Compound, Space group, System, Theory, Calculated band gap [eV], experimental value
CrS2, R3m, "sheet, 2 layers", HSE06+D3, 1.43, -
Sc4CS3, I4/mmm, "(100) surface, 7.6 Å film", r2SCAN+D3(BJ), 0.00, -
Zr4NbN4, I4/m, -, HSEsol, 0.00, -
monoclinic Hf₄N₄O₆TiZr, Cm, -, TASK, 2.92, -
(101̄0) hexagonal Cu₃Pd surface, P6₃/mmc, thickness t = 9.0 Å, BEEF-vdW, 0.00, "bulk Cu3Pd (Fm-3m): band gap 0 eV (a metal, no gap)"
(110) monoclinic LiNaSe₂Zn surface, C2/m, thickness t = 7.6 Å, HSE06, 3.16, -
monoclinic AuBaF₆Ni, C2, -, evGW0@r2SCAN, 5.05, -
(100) tetragonal NOSbTh₂ surface, I4̄m2, thickness t = 10.0 Å, HSE06, 0.00, -